Computed values

TaNb14Ge [P4/mmm] by DFT-r2SCAN -> DOS at the Fermi level (SOC included) 1.20 per eV per atom
trigonal hafnium niobium telluride (HfNbTe4) [No. 164] by r2SCAN+rVV10 -> DOS at the Fermi level (SOC included) 0.40 per eV per atom
tetragonal Ho9CSb5O4 [No. 85] by DFT-r2SCAN -> DOS at the Fermi level (SOC included) 0.06 per eV per atom
Nb2VSn [Ama2] by DFT-r2SCAN -> DOS at the Fermi level (SOC included) 0.94 per eV per atom
tetragonal lanthanum rhodium tin antimonide (LaRh2SnSb) [No. 129] by DFT-r2SCAN -> DOS at the Fermi level (SOC included) 0.54 per eV per atom
HfMn6GaGe5 [P6mm] by DFT-r2SCAN -> DOS at the Fermi level (SOC included) 0.31 per eV per atom
orthorhombic Ba5Mg2Sb5F [No. 63] by r2SCAN+rVV10 -> DOS at the Fermi level (SOC included) 0.02 per eV per atom
tetragonal strontium gold germanide (SrAu3Ge) [No. 107] by DFT-r2SCAN -> DOS at the Fermi level (SOC included) 0.39 per eV per atom
monoclinic scandium telluride (Sc2Te3) [No. 15] by r2SCAN+rVV10 -> DOS at the Fermi level (SOC included) 0.011 per eV per atom
monoclinic hafnium zirconium gallium carbide (Hf2Zr4Ga3C3) [No. 15] by DFT-r2SCAN -> DOS at the Fermi level (SOC included) 0.30 per eV per atom
tetragonal CrRh2Pt intermetallic [No. 119] by DFT-r2SCAN -> DOS at the Fermi level (SOC included) 1.24 per eV per atom, cohesive energy including spin-orbit coupling 4.98 eV atom⁻¹
tetragonal lanthanum magnesium platinum phosphide (La2MgPt3P4) [No. 115] by DFT-r2SCAN -> DOS at the Fermi level (SOC included) 0.27 per eV per atom, cohesive energy including spin-orbit coupling 4.97 eV atom⁻¹
tetragonal Ba2Pt4Zn3In intermetallic [No. 115] by DFT-r2SCAN -> DOS at the Fermi level (SOC included) 0.40 per eV per atom
orthorhombic Hf3Ga2Al2 intermetallic [No. 71] by DFT-r2SCAN -> DOS at the Fermi level (SOC included) 0.29 per eV per atom
GdTl [P4/mmm] by DFT-r2SCAN -> DOS at the Fermi level (SOC included) 0.57 per eV per atom
monoclinic Ti3WAl intermetallic [No. 12] by DFT-r2SCAN -> DOS at the Fermi level (SOC included) 0.84 per eV per atom, cohesive energy including spin-orbit coupling 5.21 eV atom⁻¹
hexagonal Sr2Zn6Sn3 intermetallic [No. 189] by DFT-r2SCAN -> DOS at the Fermi level (SOC included) 0.20 per eV per atom
Y7Rh6Sn23 [P-3m1] by DFT-r2SCAN -> DOS at the Fermi level (SOC included) 0.21 per eV per atom
cubic WCr2Al intermetallic [No. 225] by DFT-r2SCAN -> DOS at the Fermi level (SOC included) 0.09 per eV per atom, cohesive energy including spin-orbit coupling 4.59 eV atom⁻¹
tetragonal NbW2Mo5 intermetallic [No. 139] by DFT-r2SCAN -> DOS at the Fermi level (SOC included) 0.47 per eV per atom
trigonal ZnAm6Si2S14 [No. 143] by DFT-r2SCAN -> DOS at the Fermi level (SOC included) 0.69 per eV per atom
tetragonal Ni7As2Te [No. 139] by DFT-r2SCAN -> DOS at the Fermi level (SOC included) 0.65 per eV per atom
tetragonal Sr2IrPd3Ga4 intermetallic [No. 115] by DFT-r2SCAN -> DOS at the Fermi level (SOC included) 0.42 per eV per atom
tetragonal La4NiBi2 intermetallic [No. 139] by r2SCAN+rVV10 -> DOS at the Fermi level (SOC included) 0.83 per eV per atom
tetragonal ordered Hf0.5Ti2.5In [No. 139] by DFT-r2SCAN -> DOS at the Fermi level (SOC included) 0.73 per eV per atom
orthorhombic yttrium platinum silicide (YPt2Si) [No. 62] by DFT-r2SCAN -> DOS at the Fermi level (SOC included) 0.37 per eV per atom, cohesive energy including spin-orbit coupling 5.98 eV atom⁻¹
Y3PtZn3Ge2 [P-62m] by DFT-r2SCAN -> DOS at the Fermi level (SOC included) 0.37 per eV per atom
cubic Zn4InSn intermetallic [No. 216] by DFT-r2SCAN -> DOS at the Fermi level (SOC included) 0.39 per eV per atom
MnRh2Pt8 [C2/m] by DFT-r2SCAN -> DOS at the Fermi level (SOC included) 1.29 per eV per atom, cohesive energy including spin-orbit coupling 5.17 eV atom⁻¹
tetragonal PdAuZn intermetallic [No. 107] by DFT-r2SCAN -> DOS at the Fermi level (SOC included) 0.32 per eV per atom
orthorhombic rhenium boride (Re3B) [No. 63] by DFT-r2SCAN -> DOS at the Fermi level (SOC included) 0.56 per eV per atom
cubic Ca3Rh4Sn4 intermetallic [No. 217] by DFT-r2SCAN -> DOS at the Fermi level (SOC included) 0.42 per eV per atom